H2O2* dissociation to 2 OH* on the Mo(110) surface covered with 3.6 PF3 per nm², 1.12 nm² of surface per periodic cell
functional: optB88-vdW//rev-vdW-DF2
remark: the same calculation in rev-vdW-DF2 missed its lab check on clean surfaces' barriers; a lower path, on which other bonds change too, may exist; no saddle, as the path falls straight to the products; a reactant or product has no intact minimum
energy of the proposed path's top above the separately adsorbed products: 5.61 eV
energy of the proposed path's top relative to the gas-phase reactant: -1.06 eV

the reaction HI* → H* + I* on Si-terminated NbSi2(10-12) precovered with 9.8 Si per nm², 1.53 nm² cell
functional: optB88-vdW//rev-vdW-DF2
remark: the same calculation in rev-vdW-DF2 missed its lab check on clean surfaces' barriers; no saddle, as the path falls straight to the products; the top lies below the separated reactants or products
energy of the proposed path's top above the separately adsorbed products: 1.57 eV
energy of the proposed path's top relative to the gas-phase reactant: -0.45 eV